Calculated properties

When Fdd2 PdF4(010) on Fd-3m Si(100), fit 2 is calculated with r²SCAN+rVV10, the work of separation is 5.54 J/m2, the shortest interatomic distance across the interface is 1.57 Å and the interface dipole is 5.10 eV.

We ran r²SCAN+rVV10 on Fm-3m CaO(100) on C2/m MgMoO4(110) and found that its work of separation is 0.767 J/m2, its shortest interatomic distance across the interface is 2.16 Å and its interface dipole is -1.14 eV.